* Cd5S3SeTe [R3m]: HSE06 (remark: doubtful: it includes the strain energy of another functional's geometry) enthalpy of formation -0.68 eV/atom
* hafnium aluminum silicide (HfAlSi) [P-62m, no. 189]: optB88-vdW (remark: doubtful: it includes the strain energy of another functional's geometry) enthalpy of formation -0.40 eV/atom
* Li2BaSbP [I4mm, no. 107]: LAK (remark: doubtful: it includes the strain energy of another functional's geometry) enthalpy of formation -0.84 eV/atom
* ordered PbCdS1.5Te0.5 [R3m, no. 160]: r²SCAN enthalpy of formation -0.57 eV/atom
* LaNiCuZn [R3m]: LDA enthalpy of formation -0.28 eV/atom
* Sr-Al-In compound Sr3AlIn2 [P4/mmm, no. 123]: HSE06 enthalpy of formation -0.32 eV/atom
* KPS3 [Immm, no. 71]: MS2 (remark: doubtful: it includes the strain energy of another functional's geometry) enthalpy of formation -0.75 eV/atom
* niobium tungsten molybdenum silicide (NbWMo2Si8) [Pmmm, no. 47]: PET-OMat-S (machine-learned potential) enthalpy of formation -0.44 eV/atom